First-principles data

| formula | space group | theory | result |
|---|---|---|---|
| Ti$_{2}$Ta$_{2}$Mo | No. 12 | DFT-r2SCAN | resistivity times mean free path along worst axis 12.9 ×10⁻¹⁶ Ω m² |
| Ca3Ag9Al2 | Immm | DFT-r2SCAN | resistivity times mean free path along worst axis 23.8 ×10⁻¹⁶ Ω m² |
| LaZr4S8 | R-3m | DFT-r2SCAN | resistivity times mean free path along worst axis 217 ×10⁻¹⁶ Ω m² |
| Ti$_{2}$CrIr$_{2}$PdAl$_{2}$ | No. 115 | DFT-r2SCAN | resistivity times mean free path along worst axis 18.7 ×10⁻¹⁶ Ω m²; spin polarisation of current 20 % |
| PdRhTe3 | Cmc21 | DFT-r2SCAN | resistivity times mean free path along worst axis 21.6 ×10⁻¹⁶ Ω m² |
| Mg$_{4}$Rh$_{3}$ | No. 139 | DFT-r2SCAN | resistivity times mean free path along worst axis 12.5 ×10⁻¹⁶ Ω m² |
| Y3IrAl3Ge2 | P-62m | DFT-r2SCAN | resistivity times mean free path along worst axis 41.5 ×10⁻¹⁶ Ω m² |
| ScCu$_{5}$ | No. 191 | DFT-r2SCAN | resistivity times mean free path along worst axis 13.4 ×10⁻¹⁶ Ω m² |
| BaRhPtSn$_{2}$ | No. 129 | DFT-r2SCAN | resistivity times mean free path along worst axis 45.1 ×10⁻¹⁶ Ω m²; spin polarisation of current 7 % |
| Sr$_{6}$PdPt$_{2}$ | No. 162 | DFT-r2SCAN | resistivity times mean free path along worst axis 64.9 ×10⁻¹⁶ Ω m² |
| Sc$_{4}$Ta$_{2}$C$_{3}$S$_{3}$ | No. 15 | DFT-r2SCAN | resistivity times mean free path along worst axis 90.4 ×10⁻¹⁶ Ω m² |
| Hf$_{3}$ZrPt$_{4}$ | No. 6 | DFT-r2SCAN | resistivity times mean free path along worst axis 21.8 ×10⁻¹⁶ Ω m² |
| Au$_{6}$ZnAl$_{2}$ | No. 69 | DFT-r2SCAN | resistivity times mean free path along worst axis 10.3 ×10⁻¹⁶ Ω m² |
| Cu$_{4}$Au$_{5}$Ge | No. 123 | DFT-r2SCAN | resistivity times mean free path along worst axis 11.7 ×10⁻¹⁶ Ω m² |
| Ni3Zn2Ga | P-3m1 | DFT-r2SCAN | resistivity times mean free path along worst axis 7.50 ×10⁻¹⁶ Ω m² |
| LaAu$_{2}$Zn$_{3}$ | No. 191 | DFT-r2SCAN | resistivity times mean free path along worst axis 12.9 ×10⁻¹⁶ Ω m² |
| Zr$_{5}$TaN$_{6}$ | No. 12 | DFT-r2SCAN | resistivity times mean free path along worst axis 7.47 ×10⁻¹⁶ Ω m² |
| Mg$_{7}$Cu | No. 187 | DFT-r2SCAN | resistivity times mean free path along worst axis 13.5 ×10⁻¹⁶ Ω m² |
| V$_{3}$MoMn$_{4}$ | No. 47 | DFT-r2SCAN | resistivity times mean free path along worst axis 12.5 ×10⁻¹⁶ Ω m²; spin polarisation of current 29 % |
| Zr$_{3}$ZnAl$_{2}$ | No. 123 | DFT-r2SCAN | resistivity times mean free path along worst axis 23.3 ×10⁻¹⁶ Ω m² |
| Pt$_{3}$RhTe$_{8}$ | No. 166 | r2SCAN+rVV10 | resistivity times mean free path along worst axis 45.7 ×10⁻¹⁶ Ω m² |
| Ba$_{2}$Pt$_{4}$Ga$_{3}$Bi | No. 115 | DFT-r2SCAN | resistivity times mean free path along worst axis 67.6 ×10⁻¹⁶ Ω m² |
| CaSnSb$_{2}$ | No. 140 | r2SCAN+rVV10 | resistivity times mean free path along worst axis 60.7 ×10⁻¹⁶ Ω m² |
| YMg$_{2}$As$_{2}$ | No. 164 | DFT-r2SCAN | resistivity times mean free path along worst axis 404 ×10⁻¹⁶ Ω m² |
| Nb$_{2}$Rh$_{5}$Pt$_{5}$ | No. 12 | DFT-r2SCAN | resistivity times mean free path along worst axis 17.3 ×10⁻¹⁶ Ω m² |
| Sr$_{4}$Ag$_{3}$Bi$_{8}$ | No. 115 | r2SCAN+rVV10 | resistivity times mean free path along worst axis 48.7 ×10⁻¹⁶ Ω m² |
| CuSnO(AsO$_{4}$) | No. 15 | DFT-r2SCAN | resistivity times mean free path along worst axis 491 ×10⁻¹⁶ Ω m² |
| LaMgPd2Zn2 | P-3m1 | DFT-r2SCAN | resistivity times mean free path along worst axis 24.9 ×10⁻¹⁶ Ω m² |
| La$_{4}$YS$_{4}$ | No. 87 | r2SCAN+rVV10 | resistivity times mean free path along worst axis 21.9 ×10⁻¹⁶ Ω m² |
| CrFe$_{2}$PtN | No. 123 | DFT-r2SCAN | resistivity times mean free path along worst axis 17.9 ×10⁻¹⁶ Ω m²; spin polarisation of current 4 % |
| Pd$_{7}$AuSb$_{2}$ | No. 139 | DFT-r2SCAN | resistivity times mean free path along worst axis 15.9 ×10⁻¹⁶ Ω m² |
| Zr$_{3}$RuB$_{7}$ | No. 63 | DFT-r2SCAN | resistivity times mean free path along worst axis 21.1 ×10⁻¹⁶ Ω m² |